First-principles data

* reaction CHOH* → CH* + OH* on Al-terminated γ-TiAl(110): harmonic transition-state theory on RPBE//rev-vdW-DF2 base-10 logarithm of the forward reaction rate constant in s⁻¹ at 200 °C 12.8, base-10 logarithm of the forward reaction rate constant in s⁻¹ at 300 °C 12.8, base-10 logarithm of the forward reaction rate constant in s⁻¹ at 400 °C 12.9, log10 of the reverse rate constant in s⁻¹ at 300 °C, per site at unit coverages -5.8
* cristobalite-like germanium diselenide in I$\bar{4}$2d, point defect $\mathrm{Cl_{i}}$: r2SCAN+rVV10 with HSE06 band edges (remark: a lower state may be missing; such peaks were too low in GaN) luminescence peak if a centre of charge -1 captures a hole radiatively 0.55 eV
* fluorine-passivated β-Ga$_2$O$_3$(010) with 11.6 fluorine atoms per nm², reaction Ga(dmae)* + F* + Hdmae(g) → Ga(dmae)2* + HF(g) (dmae = 2-dimethylaminoethoxide) at a top Ga atom (originally bonded to 3 F and 2 O), 1.37 nm² surface cell: RPBE//r2SCAN+rVV10 (remark: not checked against measurements; a state may be metastable; the surface is metastable, as it has a lower form) ligand-uptake reaction energy 0.82 eV
* hexagonal AgGeSc in P$\bar{6}$2m, relaxed using the r2SCAN functional: r2SCAN with spin–orbit coupling ρ₀λ product along a (constant mean free path approximation) 161 ×10⁻¹⁶ Ω m², resistivity–mean free path product for transport along c, constant-λ approximation 49.0 ×10⁻¹⁶ Ω m², constant-mean-free-path ρλ (harmonic mean over the three principal axes) 91.5 ×10⁻¹⁶ Ω m²
* SiO$_2$(101) (α-cristobalite, single SiOH: 4.9 nm⁻²), Hf atom (in BCl3HHfO2; bonded to 2 O and 3 Cl, and to O of the surface) of the adsorbed product of the step B-O-H* + HfCl4 → B-O-HfCl3* + HCl (earlier: BCl3 binds at O-H and loses Cl as HCl, then H2O replaces the grafted group's Cl with OH, releasing HCl (twice)), adsorbed at a surface density of 0.61 × 10¹⁴ per cm²: r2SCAN+rVV10 (remark: the product may have lower forms) smallest bonded Hf–O distance 2.05 angstrom, length of the longest hafnium–oxygen bond 2.33 angstrom, smallest bonded Hf–Cl distance 2.32 angstrom, length of the longest hafnium–chlorine bond 2.40 angstrom, d(Hf–O_surf) 2.35 angstrom, height above the topmost non-hydrogen atom of the adsorbate-free surface 2.2 angstrom
* amorphous InGaZnO4 of low density (5.24 g/cm³), O atom (of a hydroxyl; neighbours Zn at 2.03 Å (which has 4 O), Zn at 2.05 Å (4 O), In at 2.15 Å (5 O); H at 0.969 Å; 0.97 Å from the defect) at an O vacancy holding two H (charge +2; as one H on metal and a hydroxyl; the missing O was bonded to 2 Ga and 1 Zn; nearest metals Ga at 1.8 Å, Zn at 2.0 Å, Ga at 2.7 Å, Zn at 3.1 Å and Zn at 3.6 Å): LAK on r2SCAN geometries (remark: such values missed their lab check; a learned potential made the glass) ¹⁷O quadrupole coupling C_Q (eQV_zz/h) -6.64 MHz, quadrupolar asymmetry parameter η$_Q$ 0.44
* cyclo[C(C(CH$_3$)$_2$)CHCHC(CH$_3$)CHCH]* + O* → cyclo[C(C(CH$_2$)(CH$_3$))CHCHC(CH$_3$)CHCH]* + OH* on Ru(0001): RPBE//rev-vdW-DF2 E$_{act}$ vs. separately adsorbed reactants 1.60 eV
* complex of a regular Si–Si bond and added S close to the Si(001)–SiO$_2$ interface (structural model 2), located in Si, interface 1 at a distance of 1.9 Å: HSE06 (remark: one site in one model; this method missed its lab check) Fermi contact coupling of 29Si at the atom carrying the most spin, charge state +1 -579.8 MHz
* gaseous 2,4-dimethyl-1,3-pentadiene (Hdmpd), C atom (bonded to 3 H and C; the higher in binding energy of 2 such), free molecule: PBEsol ΔSCF on r2SCAN+rVV10 geometries C 1s photoelectron peak position on a vacuum-referenced binding-energy scale calibrated with one experimental line 290.50 eV, ΔBE(C 1s) vs. gas-phase CH$_4$ (reference C bonded to 4 H) -0.34 eV
* rutile-structured TiO$_2$ with Ti-site co-substitution of 1 Ga and 1 V per 8-f.u. supercell, lowest-energy configuration found, relaxed to zero stress, space group P1, parent rutile axes with a ≤ b: LDA (remark: the same calculation in PBEsol on the r2SCAN+rVV10 structure missed its lab check) high-frequency dielectric constant along a 6.80, high-frequency dielectric constant along b 6.92, c-axis electronic dielectric constant 8.00
* the gas-phase reaction ZnCl(Me-amd) → Zn(Me-amd) + Cl, Me-amd: N,N'-dimethylacetamidinato: r2SCAN-D4//PBE0-D3(BJ) BDE_298 450.4 kJ/mol
* N2 adsorbed on W(110), with half a layer of O in threefold hollows (2×1), coverage 0.88 per nm², intact: r2SCAN+rVV10 deformation energy of the surface 0.22 eV, adsorbate preparation energy 0.02 eV, interaction energy between the distorted adsorbate and distorted surface -0.61 eV, nonlocal correlation contribution to the adsorption energy (dispersion) -0.18 eV, change in zero-point vibrational energy on adsorption 0.06 eV, top harmonic vibrational wavenumber of the adsorbate 2203 cm^-1